First-principles data

| compound | space group | method | result |
|---|---|---|---|
| RbAuZrS3 | P2_1/m, no. 11 | r2SCAN+rVV10 | modulus of the zirconium nuclear quadrupole coupling e²Qq/h 19.4 MHz; highest NQR transition frequency for Zr 5.23 MHz |
| KCaTbBr6 | P-31c | r2SCAN+rVV10 | Bader partial charge averaged over K sites 0.86 e; Bader partial charge averaged over Ca sites 1.56 e; Bader partial charge averaged over Tb sites 2.04 e; Bader partial charge averaged over Br sites -0.74 e |
| Ba2BN2Cl | R-3m | r²SCAN | hole eff. mass (ab plane) 4.0 m0; effective mass of holes in the c direction 21 m0 |
| Ba2MgNbO6 | Fm-3m, no. 225 | HSE | computed band gap 0.00 eV |
| Pd6InBi | P4/mmm, no. 123 | r²SCAN | average volume per atom 16.6 Å³ per atom |
| MnOF | C2/m, no. 12 | r2SCAN+U shifted to the HSE06 gap | n(0) 1.97; high-frequency dielectric constant 3.86; index of refraction at 589 nm 2.03; Δn(λ → ∞) 0.476; double refraction for 589 nm light 0.529; Abbe number 19 |
| CsK2PuBr6 | P2_1/c, no. 14 | r2SCAN+U | electron occupation of the 5p subshell per cesium atom 6.0; barycentre of the filled part of the Cs 5p band referenced to the valence band edge Ev -7.51 eV; electron occupation of the 3p subshell per potassium atom 6.0; barycentre of the filled part of the K 3p band referenced to the valence band edge Ev -13.04 eV; electron occupation of the 6d subshell per plutonium atom 1.9; electron occupation of the 5f subshell per plutonium atom 5.2 |
| BaPt2As2 | C2/m, no. 12 | r²SCAN | Im ε_inter at ħω = 3 eV 13; Im ε_inter at ħω = 5 eV 6.5 |
| Au5Si2Bi2 | P-1, no. 2 | r²SCAN | Vzz(Si) -4.39 ×10²¹ V/m²; Si quadrupolar asymmetry parameter ηQ 0.07; Vzz(Bi) -18.5 ×10²¹ V/m²; Bi quadrupolar asymmetry parameter ηQ 0.47; modulus of the bismuth nuclear quadrupole coupling e²Qq/h 189 MHz; highest NQR transition frequency for Bi 31.0 MHz |
| Hf4CuSi4 | C2/m | r²SCAN | unscreened Drude plasma frequency ħω_p 3.35 eV; minimum unscreened ħω_p over polarizations 3.19 eV; first (lowest) plasmon energy 18.95 eV; solar-weighted absorptance of an optically thick sample 47 %; visible light transmittance of a 10 nm film 24 %; width of the energy range where the principal components of Re ε differ in sign 0.00 eV |
| Sc2CuAl | P4/mmm, no. 123 | r²SCAN | spectral reflectance R(λ) at 450 nm 50 %; spectral reflectance R(λ) at 550 nm 53 %; spectral reflectance R(λ) at 633 nm 55 %; spectral reflectance R(λ) at 650 nm 55 % |
| RbHg2MnCl8 | P-1, no. 2 | r2SCAN+U+rVV10 | nearest-neighbour Mn–Cl distance 2.26 Å; nearest-neighbour Hg–Cl distance 2.49 Å; nearest-neighbour Rb–Cl distance 3.34 Å |
| Ti6Nb2Mo | P-3m1, no. 164 | r²SCAN | average volume per atom 17.1 Å³ per atom |
| AlMo4Se8 | F-43m | r²SCAN | mass per unit volume 6.43 g cm⁻³ |
| KV2TeO8 | C2/m | r²SCAN | average volume per atom 16.1 Å³ per atom |
| Y3GeO7 | C222_1, no. 20 | r²SCAN | electron occupation of the 2p subshell per oxygen atom 4.9; barycentre of the filled part of the O 2p band referenced to the valence band edge Ev -1.96 eV |
| La2Ni4GaSn3 | P-4m2, no. 115 | r²SCAN | electron occupation of the 5p subshell per tin atom 2.9; mean energy of the filled tin 5p states measured from the Fermi level -2.79 eV |
| Rb3NpTi2O8 | P-3m1, no. 164 | HSE | computed direct gap Eg^dir 2.80 eV |
| SrMnSn | P4/nmm, no. 129 | r²SCAN | modulus of the manganese nuclear quadrupole coupling e²Qq/h 4.73 MHz; highest NQR transition frequency for Mn 1.42 MHz; Vzz(Sn) 3.01 ×10²¹ V/m²; Sn quadrupolar asymmetry parameter ηQ 0.00 |
| BaBeUS4 | P2_1/m, no. 11 | r²SCAN | effective hole mass parallel to b 2.0 m0; hole mass 8° off the a-axis 6.0 m0; mh at 8° to the (001) plane normal 12 m0 |
| MgFeCo | Imma, no. 74 | r²SCAN | nearest-neighbour Fe–Co distance 2.44 Å; nearest-neighbour Mg–Co distance 2.82 Å |
| Pd8In2Se | P4/mmm, no. 123 | r²SCAN | density of states at the Fermi energy 0.29 per eV per atom |
| Ba5Ga2Al3Pb | P-6m2, no. 187 | r²SCAN | nearest-neighbour Ga–Al distance 2.69 Å; nearest-neighbour Ba–Pb distance 3.46 Å; nearest-neighbour Ba–Ga distance 3.47 Å |
| CH7N3O4S | P2_1/c, no. 14 | r2SCAN+rVV10 | average Bader volume of C 4.0 Å^3; average Bader volume of H 2.6 Å^3; average Bader volume of O 16.4 Å^3; average Bader volume of N 15.9 Å^3; average Bader volume of S 3.6 Å^3 |